Simulation summary

With r²SCAN, we obtain for Sc₄SeS₄ (C222₁, #20) a net magnetization of 0.00 μB per atom.

Calculations on the zinc aluminum phosphide ZnAlP₃ (Pnn2, #34) with r²SCAN yield a crystallographic density Dx of 3.06 g/cm³, a formation energy ΔEcp relative to the most competing phases of 93 meV/atom and a cohesive energy Ec of 3.45 eV per atom.

With HSE, we obtain for LiScTi2N4 (C2/m) a volume per atom of 9.8 Å^3/atom.

Calculations on a (112̄) slab of In₂Tl₂PtPd₂NiBa₂ (Pm, #6) with RPBE yield an E_ads(O) from RPBE of -0.20 eV, an adsorption energy of CO calculated with the RPBE functional of -1.41 eV and a RPBE ΔΔE_ads (O − CO) of 1.21 eV.

With r²SCAN, we obtain for SrLa3Cr4O12 (Cm) a net magnetization of 0.00 μB per atom.

With r²SCAN, we obtain for a neutral nickel vacancy in Sn₃InNi₄TaHf₃ (P4̄2m, #111) (Ni-rich) a ΔEf of 2.56 eV.

Calculations on base-centered orthorhombic (BCO) NiTi with r²SCAN yield a shear modulus μ of 44 GPa and a Young's modulus of 123 GPa. In the lab, NiTi (austenite, Pm-3m) shows a Young's modulus of 83 GPa (approximate value). In the lab, NiTi (phase not stated) shows a shear modulus of 27 GPa (parent (austenite) phase).

Calculations on Co47BeSi23B (Pm) with r²SCAN yield a maximum magnetic moment on an individual atom of 1.25 μ_B, a Js of 0.55 T, an absolute value of the spin polarization at EF of 33 % and a ferromagnetic stabilization energy relative to the lowest competing magnetic order of 8 meV per magnetic atom.

With r²SCAN, we obtain for a (001) slab of Rh₂Lu₂CaGeSi₂ (Cmc2₁, #36) a specific surface energy of 1.08 J m⁻².

With HSE, we obtain for In₂SiO₅ (C2/c, #15) a computed minimum vertical gap between the valence and conduction bands of 3.53 eV and a computed band-gap energy (incl. SOC) of 3.50 eV.

Calculations on GeS₂ (P4₂/nmc, #137) with rev-vdW-DF2 yield a Wulff-averaged surface energy of 0.29 J m⁻², a percentage of total facet area from the dominant form in the equilibrium morphology of 57 %, a flatness of the Wulff construction of 2.76, an elongation of the equilibrium morphology of 1, a sphericity (Wulff construction) of 0.76 and a formation energy of a 5 nm nanoparticle of -0.257 eV per atom.

With r²SCAN, we obtain for W₃VZn₂Cu₂O₁₆ (P2, #3) a net magnetization of 0.12 μB per atom.